Simulation summary

| Compound | Space group | Method | Remark | Highest zone-center phonon [cm-1] |
|---|---|---|---|---|
| NiVO₄ | C2/m | SevenNet-0 (machine-learned potential) | without LO-TO splitting | 838 |
| Au₄In₃Sb₃ | P3m1 | PBEsol | without LO-TO splitting | 138 |
| Fe₄Pt₃Ni | P4/mmm | EAM (force field) | without LO-TO splitting | 293 |
| HfSnPtSe₆ | Cm | MACE-MPA-0+D3(BJ) (machine-learned potential) | without LO-TO splitting | 212 |
| TiMn₂Pt₃ | Cmmm | r2SCAN | not the ground state; doubtful; without LO-TO splitting | 278 |
| ordered ZrIn₀.₅Al₀.₅ | Pmmm | PBEsol | without LO-TO splitting | 268 |
| Ba₆PN₂ | C2/m | SevenNet-l3i5 (machine-learned potential) | without LO-TO splitting | 264 |
| Co₄PtNi | Pmm2 | EAM (force field) | without LO-TO splitting | 301 |
| NaCdPS4 | I-4 | PBEsol | without LO-TO splitting | 539 |
| Sc₃PdO | Cmcm | SevenNet-l3i5 (machine-learned potential) | without LO-TO splitting | 332 |
| Ti₃WRu₄ | R3̄m | PBEsol | without LO-TO splitting | 259 |
| TiNb₂Si₂ | P4/mbm | PBEsol | without LO-TO splitting | 486 |
| Co₄Al₅Si | C2/m | PBEsol | without LO-TO splitting | 427 |
| LiAgSO₄ | I4̄ | MACE-MPA-0 (machine-learned potential) | without LO-TO splitting | 1010 |
| NbRh2Al | P4/mmm | PBEsol | without LO-TO splitting | 341 |
| Hg₂ZnSeTe₂ | Cm | Stillinger-Weber (force field) | without LO-TO splitting | 289 |
| In₂Sn₅ | Immm | PBEsol | without LO-TO splitting | 111 |
| Au₂Ag₃ | Fdd2 | PET-OMAD-S (machine-learned potential) | without LO-TO splitting | 171 |
| Ni₂AuGa | Pmma | PBEsol | without LO-TO splitting | 262 |
| Ti5TaIn4 | P4/mmm | PET-OMat-S (machine-learned potential) | without LO-TO splitting | 226 |
| Hg₂ZnSTe₂ | I4̄m2 | PET-OMAD-S+D3(BJ) (machine-learned potential) | without LO-TO splitting | 233 |
| ordered AlP₀.₄As₀.₂Sb₀.₄ | R3m | PBEsol | without LO-TO splitting | 436 |
| Hf₅MnRh₄ | P4/mmm | MACE-MPA-0 (machine-learned potential) | without LO-TO splitting | 203 |
| Sc4TiIr5 | P4/mmm | PBEsol | without LO-TO splitting | 338 |
| Sr₂PdAl | R3m | PBEsol | without LO-TO splitting | 279 |
| WRu₃CoSi₅ | P4mm | PET-OMat-S (machine-learned potential) | without LO-TO splitting | 448 |
| Ta₂AuAl | P4mm | MACE-MPA-0 (machine-learned potential) | without LO-TO splitting | 290 |
| Cu₂ZnBr₄ | I4̄2m | MACE-MPA-0 (machine-learned potential) | without LO-TO splitting | 187 |
| TiMo₂ | P3̄m1 | EAM (force field) | without LO-TO splitting | 279 |
| HgZn4S3Te2 | R3m | PBEsol+D3(BJ) | without LO-TO splitting | 348 |
| Y₂NiZn | P4/mmm | PBEsol | without LO-TO splitting | 178 |
| CaMgAl | P6̄2m | PBEsol | without LO-TO splitting | 274 |